Simulation summary

hexagonal Al3Y [P63/mmc, hexagonal], Y-rich by 0.2 at.% / PBEsol + transition-state theory with r2SCAN vibrations (remark: the same calculation in r2SCAN missed its lab check on diffusion in compounds; a lower path may exist) / Arrhenius activation energy at 300 °C of the net-transport (not tracer) diffusivity of Y (in the basal plane): 2.35 eV / log10 of the net-transport (not tracer) diffusivity of Y in cm²/s at 100 °C (in the basal plane): -34.7 / log10 of the net-transport (not tracer) diffusivity of Y in cm²/s at 300 °C (in the basal plane): -23.7 / log10 of the net-transport (not tracer) diffusivity of Y in cm²/s at 400 °C (in the basal plane): -20.6